Simulation summary

Ru(0001) with a terrace Cl density of 6.0 per nm², etch step *RuCl2 + *Cl → RuCl3(g) (the Ru is an adatom, and takes Cl from the terrace), 1.01 nm² supercell; r2SCAN+rVV10; interatomic Ru-Cl distance in the activated complex (bond made by the reaction): 2.76 Å; Ru-Cl separation at the saddle point (bond broken in the reaction): 2.66 Å; lower bound on the imaginary frequency of the transition state: 47 cm^-1
(101) face of α-cristobalite (SiO2) bearing 4.9 chlorine atoms per square nanometer, reaction Ru(tmm)(CO)3 → Ru(tmm)(CO)2* + CO (Ru(tmm)(CO)3 = tricarbonyl(trimethylenemethane)ruthenium), surface cell area 1.63 nm²; r2SCAN+rVV10; Ru–Cl separation at the saddle point for the bond that forms: 3.05 Å; dTS(Ru–C) of the bond cleaved in the reaction: 3.05 Å; lower bound on the imaginary frequency of the transition state: 87 cm^-1; ZPE correction to ETS (reference: separated reactants): -0.05 eV